DFT results

When cubic Sr$_{2}$ZrGeO$_{6}$ (Fm$\bar{3}$m) is calculated with HSE06@PBE, the calculated electronic band gap is 6.3 eV.
When tetragonal CsPbBr$_{2}$Cl (P4/mmm) (+0.8% biaxial strain in the (100) plane) is calculated with PBEsol0, the calculated electronic band gap is 3.2 eV. Measurements on unstrained CsPbBr2Cl (phase not stated) find a band gap of 2.57 eV (polycrystal).
We ran PBE on tetragonal LiBiZr$_{2}$O$_{6}$ (P4/mmm) and found that its calculated electronic band gap is 1.9 eV.
We ran r²SCAN on orthorhombic SnGe$_{2}$O$_{6}$ (C222) and found that its calculated electronic band gap is 3.4 eV.
When InGa3Al2N6 (Cm) is calculated with WC, the calculated electronic band gap is 1.7 eV.
When trigonal GeSc$_{4}$Te$_{7}$ (P$\bar{3}$m1) (+1.6% biaxial strain in the (0001) plane) is calculated with HSEsol, the calculated electronic band gap is 1.1 eV.
When trigonal InAsO$_{4}$ (P3$_{1}$21) (+1.6% biaxial strain in the (0001) plane) is calculated with PBEsol, the calculated electronic band gap is 2.4 eV.
When triclinic Sr$_{2}$CrN$_{3}$ (P$\bar{1}$) (at 6 GPa) is calculated with HSEsol, the calculated electronic band gap is 1.8 eV.
We ran HSE06@PBE on Rb2NaYF6 (Fm-3m) (on the lattice of Cs2NaYF6) and found that its calculated electronic band gap is 8.3 eV.
We ran r²SCAN on rhombohedral GeSb$_{2}$Te$_{4}$ (R$\bar{3}$m) (+0.5% biaxial strain in the (0001) plane) and found that its calculated electronic band gap is 0.0 eV.
When YScAlN3 (P3m1) (on the lattice of YScGaN3) is calculated with PBEsol, the calculated electronic band gap is 0.3 eV.
When an isolated sheet of InBiPI is calculated with HSE06 (remark: doubtful: the gap is so narrow that the bands may be crossed or inverted), the calculated electronic band gap is 0.1 eV.
When NbPO5 (Cc) is calculated with PBE (remark: doubtful: the cell's symmetry or starting geometry may have kept it from a lower structure), the calculated electronic band gap is 2.8 eV.
When hcp Cd (P63/mmc) (+1% biaxial strain in the (0001) plane) is calculated with AM05, the calculated electronic band gap is 0.0 eV. In the lab, unstrained Cd (P63/mmc) shows a band gap of 0 eV (a metal, no gap).
We ran r2SCAN+D4 on hexagonal HgAl$_{5}$ (P$\bar{6}$m2) (on the lattice of HgGa5) and found that its calculated electronic band gap is 0.0 eV.
When monoclinic K$_{2}$SbNbO$_{6}$ (Pm) (+1.5% shear strain between [100] and [010]) is calculated with vdW-DF2, the calculated electronic band gap is 0.5 eV.
We ran HSE06 on MnTiO$_{3}$-I and found that its calculated electronic band gap is 3.4 eV.
We ran GW (G₀W₀@PBEsol) on tetragonal Ga$_{2}$AlP$_{3}$ (I$\bar{4}$m2) and found that its calculated electronic band gap is 2.2 eV.
When orthorhombic ordered Sn$_{0.5}$Ge$_{0.25}$Si$_{0.25}$O$_{2}$ (Pmmm) (+4.5% shear strain between [010] and [100]) is calculated with PBE0, the calculated electronic band gap is 3.7 eV.
We ran HSE06@PBE on thortveitite-type Mg$_{2}$As$_{2}$O$_{7}$ (-2% uniaxial strain along [100]) and found that its calculated electronic band gap is 4.9 eV.
When monoclinic ordered Hf$_{0.5}$Ti$_{0.5}$I$_{4}$ (P2) is calculated with PBE+D3(BJ), the calculated electronic band gap is 1.0 eV.
We ran PBEsol on orthorhombic CuGaAl (Fmmm) (+3% biaxial strain in the (001) plane) and found that its calculated electronic band gap is 0.0 eV.
We ran HSE06@PBE on AlAs (+2.25% biaxial strain in the (001) plane) and found that its calculated electronic band gap is 1.8 eV. In experiments on unstrained AlAs (F-43m), the band gap is 2.16 eV (approximate).
When TaW3O8 (Pmmm) (-2.25% biaxial strain in the (100) plane) is calculated with PBE, the calculated electronic band gap is 0.0 eV.